First-principles data

Calculations on WN2 (P6422, no. 181) with HSE06 yield a calculated band-gap energy of 1.6 eV.
Calculations on the (110) face of Th2Ge (I4/mcm, no. 140) with r2SCAN (remark: on the second side of (110), with the saddle 0.56 eV below the gas) yield a r2SCAN activation energy for H2O dissociation from the gas phase of 0.00 eV.
Calculations on the (10-3) face of Ni3PdSn4 (P21/m, no. 11) (spin polarization neglected) with r2SCAN yield a surface energy γ of 1.1 J m⁻².
With r²SCAN+rVV10, we obtain for the (001) face of Cs3(SH)S (P21/c, no. 14) a surface energy γ of 0.3 J m⁻².
With a search for surface states (r²SCAN), we obtain for BaSr3Bi2O (I4mm, no. 107) (remark: a learned potential puts a cut that couldn't be used 0.17 J/m² lower) a calculated extent of unoccupied surface states into the band gap of 0.04 eV, a calculated in-gap extent of occupied surface states above the bulk VBM of 0.00 eV and a calculated combined extension of occupied and unoccupied surface states into the gap of 0.04 eV.
Calculations on Sc5Si4 (Pnma) with PBEsol yield an atomic volume of 18 Å^3/atom.
Calculations on Ho8Cr7O28(NO4) (I222, no. 23) with r²SCAN+U yield an atomic volume of 13 Å^3/atom.
With r2SCAN, we obtain for La6As5Se (C2/m, no. 12) an atomic volume of 30 Å^3/atom.
With r²SCAN+U, we obtain for a neutral W vacancy (VW) in double perovskite Ba2MgWO6 a net magnetic moment of the vacancy supercell relative to the pristine supercell of 2 μB.
Calculations on AgMnF6 (P-1) with r²SCAN+U yield a bulk modulus B0 of 34 GPa.
Calculations on the (211) face of Ta3Ga2 (P4/mbm, no. 127) with r2SCAN yield an energy of hydrogen adsorption with the regularized-restored SCAN (r²SCAN) functional of -1.33 eV.
With r2SCAN, we obtain for the (211) face of BaRh3Si2 (Imma, no. 74) a surface energy γ of 1.4 J m⁻².